First-principles data

freestanding (111)-oriented cubic fluorite CeO₂ (Fm-3m) film 6 cation layers thick, 1×2 cell, bare, doped with 1 Zr for Ce per 102 Å² cell, dopants in the middle layers | r²SCAN+rVV10 (remark: not checked against measurements) | solution energy (taking up monoclinic ZrO2 and giving off fluorite CeO2): 0.584 eV per Zr | size of the change in the vacuum-level discontinuity caused by doping: 0.00 eV
a free-standing (101) film of 6 cation layers cut from anatase (I41/amd) TiO2, 2×1 cell, bare, doped with 1 Zr for Ti per 39 Å² cell, dopants in the outermost cation layer | r²SCAN+rVV10 (remark: not checked against measurements) | solution energy (taking up monoclinic ZrO2 and giving off rutile TiO2): 0.525 eV per Zr | change in vacuum-level offset upon doping (face nearer the dopants minus far face): 0.15 eV